Calculated properties

According to DFT-PBEsol, Bi_S (site 1 of 2) in SrCa5S6 in C2/m (site fraction 1/18) has a substitution energy of 4.7 eV. At the GFN1-xTB (tight binding) level, a neutral In-on-P antisite (next to 3 B) in InB4P5 in Cm (30-atom cell) shows a density of states within about 0.4 eV of the Fermi level of 0.113 states/eV per atom. At the r2SCAN+D3(BJ) level, Sc5Bi3O4S8 in Imm2 shows an energy of mixing from Bi2OS2 and Sc2OS2 in the P4/nmm structure of 66.07 meV/atom. At the MS0 level, V_Sc^0 (next to 1 As and 5 S) in Sc4AsS3 in I4/mmm (pure-element reservoirs, 32-atom supercell) (remark: doubtful: it includes the strain energy of another functional's geometry) shows a defect formation energy of 0.9 eV. According to hybrid DFT (HSE06), Ni5Ge in Cmmm has a net moment of 0.6 μB/atom. At the DFT-PBEsol level, V_Ti^0 in TiNi4Au in F-43m (24 atoms per supercell) shows a density of states within about 0.4 eV of the Fermi level of 1.096 states/eV per atom. At the TPSS level, the (110) surface of LiScPdGe in F-43m (4.4 Å film) (remark: doubtful: it includes the strain energy of another functional's geometry) shows a surface energy of 1.2 J/m2. At the PET-OMat-S (machine-learned potential) level, YZn2Ge2 in Cmcm shows an energy of formation of -0.4 eV/atom.